We ran transition-state theory on optB88-vdW//r²SCAN+rVV10 on the reaction Ru(EtCp)2 → C14H17Ru* + H* (by C-H scission; Ru(EtCp)2 = bis(ethylcyclopentadienyl)ruthenium) at a full inhibitor layer of acetic acid (bound by AcOH → C2H3O2* + ½ H2; 7.6 per nm²) on bare Ru(0001) (1.57 nm² cell, gas at 10 Pa) (remark: not checked against measurements; from a constrained structure, not a true saddle; the inhibitors move aside, over an unknown barrier; with estimated vibrations) and found that its Arrhenius activation energy for reaction from the adsorbed state (250 °C) is 3.61 eV, its log10 of the forward rate constant from the adsorbed state (s⁻¹) at 250 °C is -21.9 and its log10 of the reaction probability per surface collision at 250 °C is -35.1.
When the reaction O-H* + HfCp2Me2 → O-Hf(C5H5)2Me* + CH4 (HfCp2Me2 = bis(cyclopentadienyl)dimethylhafnium) at a full inhibitor layer of (dimethylamino)trimethylsilane (bound by SiMe3(NMe2) + H* → SiC3H9* + C2H7N; 2.8 per nm²) on amorphous SiO₂ with 4.1 OH/nm² (supercell area 1.45 nm², p_gas = 10 Pa) is calculated with transition-state theory on r²SCAN+rVV10 (remark: not checked against measurements; an upper limit; from a constrained structure, not a true saddle; one patch of a glass that a learned potential made; the slab has a lower form; the true top may be higher; with estimated vibrations), the Arrhenius activation energy for reaction from the adsorbed state (250 °C) is 2.45 eV, the base-10 logarithm of the Arrhenius A factor for reaction from the adsorbed precursor state in s⁻¹ at 250 °C is 12.1, the log10 of the forward rate constant from the adsorbed state (s⁻¹) at 250 °C is -11.6 and the log10 of the reaction probability per surface collision at 250 °C is -24.8.
We ran transition-state theory on rev-vdW-DF2//r²SCAN+rVV10 on the reaction HfCl4 → HfCl3* + Cl* at a full inhibitor layer of thiophene (bound by thiophene → C4H4S*; 2.7 per nm²) on clean W(110) surface (supercell area 1.48 nm², p_gas = 10 Pa) (remark: not checked against measurements; from a constrained structure, not a true saddle; with estimated vibrations) and found that its Arrhenius activation energy for reaction from the adsorbed state (250 °C) is 0.32 eV, its log10 of the forward rate constant from the adsorbed state (s⁻¹) at 250 °C is 10.0, its log10(k_−1/s⁻¹) for the reverse step at 250 °C is 11.6 and its log10 of forward reaction events per site per second at 250 °C, disregarding the reverse reaction is 1.5.
We ran transition-state theory on r²SCAN+rVV10 on the reaction RuO4 → RuO3* + O* at a full inhibitor layer of pyridine (bound by pyridine → C5H4N* + ½ H2; 4.7 per nm²), less one molecule per cell, on clean Cu(111) surface (supercell area 1.48 nm², p_gas = 10 Pa) (remark: not checked against measurements; with estimated vibrations) and found that its Arrhenius activation energy for reaction from the adsorbed state (250 °C) is 0.39 eV, its base-10 logarithm of the Arrhenius A factor for reaction from the adsorbed precursor state in s⁻¹ at 250 °C is 13.2, its log10 of the forward rate constant from the adsorbed state (s⁻¹) at 250 °C is 9.5, its log10(k_−1/s⁻¹) for the reverse step at 250 °C is 10.4 and its log10 of forward reaction events per site per second at 250 °C, disregarding the reverse reaction is 4.3.
When the reaction N-H* + SiMe3(NHSiMe3) → N-SiMe3* + SiMe3(NH2) (SiMe3(NHSiMe3) = hexamethyldisilazane) on a-Si₃N₄ with 4.3 NH₂/nm² and 4.3 NH/nm² (supercell area 1.16 nm², p_gas = 10 Pa) is calculated with transition-state theory on ωB97M-V//r²SCAN+rVV10 (remark: r2SCAN+rVV10 missed its lab check on sticking probabilities; its edge-sharing tetrahedra may be unusually reactive; one patch of a glass that a learned potential made; the slab has a lower form), the Arrhenius activation energy for reaction from the adsorbed state (250 °C) is 1.77 eV, the log10 of the forward rate constant from the adsorbed state (s⁻¹) at 250 °C is -5.0, the log10(k_−1/s⁻¹) for the reverse step at 250 °C is -6.7 and the log10 of the reaction probability per surface collision at 250 °C is -15.6.
We ran transition-state theory on rev-vdW-DF2//r²SCAN+rVV10 on the reaction Ru(tmm)(CO)3 → Ru(tmm)(CO)2* + CO* (Ru(tmm)(CO)3 = tricarbonyl(trimethylenemethane)ruthenium) at a full inhibitor layer of (dimethylamino)trimethylsilane (bound by SiMe3(NMe2) → SiC5H14N* + ½ H2; 1.8 per nm²) on clean Pt(111) surface (supercell area 1.67 nm², p_gas = 10 Pa) (remark: not checked against measurements; from a constrained structure, not a true saddle; the inhibitors move aside, over an unknown barrier; the top may be a constrained point on the way into the layer; with estimated vibrations) and found that its Arrhenius activation energy for reaction from the adsorbed state (250 °C) is 1.09 eV, its log10 of the forward rate constant from the adsorbed state (s⁻¹) at 250 °C is 1.6, its log10(k_−1/s⁻¹) for the reverse step at 250 °C is -9.3 and its log10 of the reaction probability per surface collision at 250 °C is -12.9.
We ran transition-state theory on rev-vdW-DF2//r²SCAN+rVV10 on the reaction Et2S → C4H9S* + H* (by C-H scission; Et2S = diethyl sulfide) on clean Mo(110) surface (supercell area 1.12 nm², p_gas = 10 Pa) (remark: this method missed its lab check on sticking probabilities) and found that its Arrhenius activation energy for reaction from the adsorbed state (250 °C) is 0.47 eV, its log10 of the forward rate constant from the adsorbed state (s⁻¹) at 250 °C is 8.4, its log10(k_−1/s⁻¹) for the reverse step at 250 °C is 3.6 and its log10 of the reaction probability per surface collision at 250 °C is 0.0.
When the reaction [C6H6N]* + Zr(NMe2)4 → NMe2* + [C6H6N]Zr(NMe2)3* (Zr(NMe2)4 = tetrakis(dimethylamido)zirconium) at a full inhibitor layer of aniline (bound by aniline → C6H6N* + ½ H2; 4.5 per nm²), less one molecule per cell, on clean TiN(100) (supercell area 1.78 nm², p_gas = 10 Pa) is calculated with transition-state theory on r²SCAN+rVV10 (remark: not checked against measurements; an unconfirmed saddle; with estimated vibrations), the Arrhenius activation energy for reaction from the adsorbed state (250 °C) is 1.39 eV, the base-10 logarithm of the Arrhenius A factor for reaction from the adsorbed precursor state in s⁻¹ at 250 °C is 7.4, the log10 of the forward rate constant from the adsorbed state (s⁻¹) at 250 °C is -5.9 and the log10 of forward reaction events per site per second at 250 °C, disregarding the reverse reaction is -14.4.
We ran transition-state theory on rev-vdW-DF2//r²SCAN+rVV10 on the reaction NH2* + BuSH → SBu* + NH3 (BuSH = butanethiol) on aminated m-HfO₂(001) with 3.8 bridging NH₂/nm² and 3.8 bridging OH/nm² (supercell area 1.06 nm², p_gas = 10 Pa) (remark: this method missed its lab check on sticking probabilities; the slab has a lower form) and found that its Arrhenius activation energy for reaction from the adsorbed state (250 °C) is 0.39 eV, its log10 of the forward rate constant from the adsorbed state (s⁻¹) at 250 °C is 8.8, its log10(k_−1/s⁻¹) for the reverse step at 250 °C is 11.4 and its log10 of the reaction probability per surface collision at 250 °C is -3.4.
When the reaction O-H* + Zr(NMe2)4 → O-Zr(NMe2)3* + HNMe2 (Zr(NMe2)4 = tetrakis(dimethylamido)zirconium) on amorphous Al2O3 with 7.2 OH per nm² (1.11 nm² cell, gas at 10 Pa) is calculated with transition-state theory on HSE06-D3(BJ)//r²SCAN+rVV10 (remark: r2SCAN+rVV10 missed its lab check on sticking probabilities; crowded by its periodic images; includes a surface proton's move; one patch of a glass that a learned potential made; the slab has a lower form), the Arrhenius activation energy for reaction from the adsorbed state (250 °C) is 0.14 eV and the log10 of the forward rate constant from the adsorbed state (s⁻¹) at 250 °C is 10.4.
We ran transition-state theory on HSE06-D3(BJ)//r²SCAN+rVV10 on the reaction Ru(tmm)(CO)3 → Ru(tmm)(CO)2* + CO (Ru(tmm)(CO)3 = tricarbonyl(trimethylenemethane)ruthenium) at a full inhibitor layer of acetylacetone (enol) (bound by Hacac + OH* → C5H7O2* + H2O; 3.0 per nm²), less one molecule per cell, on hydroxylated monoclinic ZrO₂(1̄11) with 4.5 bridging OH nm⁻² (supercell area 1.33 nm², p_gas = 10 Pa) (remark: not checked against measurements; a spectator ligand has slipped on or left its metal; the reference layer relaxed to a lower form; with estimated vibrations) and found that its Arrhenius activation energy for reaction from the adsorbed state (250 °C) is 2.02 eV, its log10 of the forward rate constant from the adsorbed state (s⁻¹) at 250 °C is -6.6, its log10(k_−1/s⁻¹) for the reverse step at 250 °C is 9.2 and its log10 of the reaction probability per surface collision at 250 °C is -18.8.
When the reaction NH2* + BuSH → SBu* + NH3 (BuSH = butanethiol) on amorphous Si2N2O with 1.7 NH2, 3.4 OH and 3.4 NH per nm² (1.18 nm² cell, gas at 10 Pa) is calculated with transition-state theory on HSE06-D3(BJ)//r²SCAN+rVV10 (remark: r2SCAN+rVV10 missed its lab check on sticking probabilities; its edge-sharing tetrahedra may be unusually reactive; one patch of a glass that a learned potential made; the slab has a lower form), the Arrhenius activation energy for reaction from the adsorbed state (250 °C) is 1.21 eV, the log10 of the forward rate constant from the adsorbed state (s⁻¹) at 250 °C is -0.2, the log10(k_−1/s⁻¹) for the reverse step at 250 °C is 3.0 and the log10 of the reaction probability per surface collision at 250 °C is -10.5.